Compound  System  Theory  Remark  Zr interstitial/interstitialcy migration energy, [-101] direction [eV]  Zr interstitial/interstitialcy migration energy, [1-21] direction [eV]
Zr diffusion along the coincidence interface of Cu(111) with N-terminated TiN(111)  matched at 4:3 surface cells, rotated by 30°, TiN strained by -2.4% and -2.4%  PBEsol  the same calculation in r2SCAN missed its lab check; an idealized interface; may depend on the cell's width  1.66  1.66
Zr diffusion along the coincidence interface of Cu(111) with Al-terminated α-Al2O3(0001)  commensurate 13:4 interface supercell, rotated 13.9°, Al2O3 strained -4.2%/-4.2%  RPBE  the same calculation in r2SCAN missed its lab check; an idealized interface; metastable, as the host can rebuild around the defect; the cell's two interfaces act on each other across the thin layer  1.36  1.36